r2SCAN + T-matrix and Boltzmann transport gives a substitutional calcium impurity at the silicon site in beta-trisilicon tetranitride (BTE-RTA, T = 300 K, q = -2, n$_{def}$ = 1e20 cm⁻³, carrier-phonon scattering not included) (remark: this method missed its lab check on dopants that give free carriers; the defect's scattering is probably a little low; this method makes the pure crystal's conductivity far too high) a frequency below which phonons carry 50% of the heat of 3.4 THz and a phonon mean free path at 50% cumulative thermal conductivity of 91 nm. r²SCAN gives an O atom (bonded to 3 In and 1 Zn; 3.30 Å from the defect) at interstitial H (charge -1; as a hydroxyl; nearest metals Zn at 2.3 Å, In at 2.5 Å, In at 2.6 Å, In at 2.7 Å and In at 2.9 Å) in amorphous InGaZnO4 (cooled at 270 K/ps) (remark: such values missed their lab check; a learned potential made the glass; metals trap two of the electrons, and in HSE06 such forms are almost never as stable as charge +1) a NQCC C_Q for ¹⁷O of -2.60 MHz and an EFG asymmetry parameter η of 0.42. LAK on r2SCAN geometries predicts that an O atom (bonded to 3 In; to 4 In without the defect; 3.20 Å from the defect) at interstitial H (charge -1; as H on metal; nearest metals In at 1.9 Å, In at 2.0 Å, In at 2.7 Å, In at 2.9 Å and In at 3.4 Å) in In-Zn-O in the amorphous phase (In:Zn at. ratio 5:1) (remark: such values missed their lab check; a learned potential made the glass; usually not the lowest form at this charge; includes a lasting rearrangement of the glass) has a NQCC C_Q for ¹⁷O of 3.53 MHz. r2SCAN+rVV10 gives a single Pt adatom on suspended single-layer 1H-MoS$_2$ containing one S vacancy in its upper face, at 6% biaxial tension (remark: not checked against measurements) a permeation barrier through the sheet from the upper side, relative to the adsorption site where the atom lands of 1.97 eV and a penetration barrier from below, relative to the landing site of 0.36 eV. rev-vdW-DF2 gives the reaction 1/2 [RhCl(CO)2]2(g) + 2 AlI3(g) → RhAl(s) + AlClI2(g) + 2 CO(g) + 2 I2(g) (remark: this method missed its lab check, putting depositions too far uphill) a ΔE$_{elec}$ of reaction of 2.12 eV, a reaction free energy ΔG(T = 200 °C, p$_i$ = 1 bar for each gas) of 0.46 eV, a reaction free energy ΔG(T = 300 °C, p$_i$ = 1 bar for each gas) of 0.14 eV and a reaction free energy ΔG(T = 400 °C, p$_i$ = 1 bar for each gas) of -0.17 eV. harmonic transition-state theory on optB88-vdW//rev-vdW-DF2 gives the reaction SiH3OC(CH3)(CHC(CH3)(O))* → SiH2OC(CH3)(CHC(CH3)(O))* + H* on Sc/Si-terminated ScSi(010) (axes c < a < b) (remark: the same calculation in rev-vdW-DF2 missed its lab check on barriers; it probably has a faster way to split) a log10 of the reactive sticking coefficient at 300 °C of 0.0. r2SCAN+rVV10 predicts that a wurtzite AlN(0001) thin-film capacitor with its top and bottom Rh(001) electrodes shorted together (t$_{FE}$ = 8 cation layers, Rh (FCC) strained to match the FE, single domain, abrupt metal/FE interfaces) (remark: not checked against measurements) has a second in-plane principal strain ε$_2$ of the electrode lattice-matched to the film (tension positive) of -3.7 % and a major principal strain imposed on the electrode to fit the film (positive in tension) of 0.1 %. GGA-PBEsol predicts that rutile-structured TiO$_2$ with V-for-Ti and N-for-O substitutions (2 and 2, respectively, per 8-f.u. supercell) (stress-free P1 phase, most stable arrangement tested, ideal rutile frame with a ≤ b, single-domain state at fixed strain and 0 K) (remark: the same calculation in r2SCAN+rVV10 missed its lab check; the cell is polar, so this may be a frozen ferroelectric's response; undoped rutile TiO2 comes out much too soft) has a mean zero-frequency dielectric permittivity ε(0) of 75.7, an a-axis static dielectric constant of 76.7, a static dielectric tensor component ε$_{bb}$ of 71.2 and a zero-frequency relative permittivity for E ∥ c of 79.2.